Computed values

With r2SCAN, we obtain for ZrRhSi3 (Cmmm) an absorption of a small sphere in water (400 to 700 nm) of 13 μm²/μm³ and an absorption of a small sphere in water (700 to 1350 nm) of 5.5 μm²/μm³.
Calculations on Ta2Nb2C3 (C2/m) with r2SCAN yield an absorption of a small sphere in water (400 to 700 nm) of 12 μm²/μm³ and an absorption of a small sphere in water (700 to 1350 nm) of 4.7 μm²/μm³.
Calculations on La2AgAl2 (C2/m) with r2SCAN yield an absorption of a small sphere in water (400 to 700 nm) of 20 μm²/μm³ and an absorption of a small sphere in water (700 to 1350 nm) of 5.6 μm²/μm³.
Calculations on Lu5Ge3 (P63/mcm) with r2SCAN yield an absorption of a small sphere in water (400 to 700 nm) of 13 μm²/μm³ and an absorption of a small sphere in water (700 to 1350 nm) of 4.7 μm²/μm³.
With r2SCAN, we obtain for MgAg2Au8 (C2/m) an absorption of a small sphere in water (400 to 700 nm) of 33 μm²/μm³ and an absorption of a small sphere in water (700 to 1350 nm) of 1.3 μm²/μm³.
With r2SCAN, we obtain for Zn5Ga4Al2 (C2/m) an absorption of a small sphere in water (400 to 700 nm) of 4.7 μm²/μm³ and an absorption of a small sphere in water (700 to 1350 nm) of 1.4 μm²/μm³.
With r2SCAN, we obtain for Ca4AlSn3 (I4/mcm) an absorption of a small sphere in water (400 to 700 nm) of 12 μm²/μm³ and an absorption of a small sphere in water (700 to 1350 nm) of 4.3 μm²/μm³.
Calculations on Hf3Pt3Zn2 (P63/mcm) with r2SCAN yield an absorption of a small sphere in water (400 to 700 nm) of 16 μm²/μm³ and an absorption of a small sphere in water (700 to 1350 nm) of 4.3 μm²/μm³.
Calculations on Sc3PtCu2In3 (P-62m) with r2SCAN yield an absorption of a small sphere in water (400 to 700 nm) of 18 μm²/μm³ and an absorption of a small sphere in water (700 to 1350 nm) of 5.3 μm²/μm³.
Calculations on Y3Ni4Al2 (C2/m) with r2SCAN yield an absorption of a small sphere in water (400 to 700 nm) of 20 μm²/μm³ and an absorption of a small sphere in water (700 to 1350 nm) of 5.9 μm²/μm³.
Calculations on BaPtCuAl (R3m) with r2SCAN yield an absorption of a small sphere in water (400 to 700 nm) of 31 μm²/μm³ and an absorption of a small sphere in water (700 to 1350 nm) of 6.1 μm²/μm³.
With r2SCAN, we obtain for Eu2O2(SO4) (C2/c) an absorption of a small sphere in water (400 to 700 nm) of 4.1 μm²/μm³ and an absorption of a small sphere in water (700 to 1350 nm) of 4.0 μm²/μm³.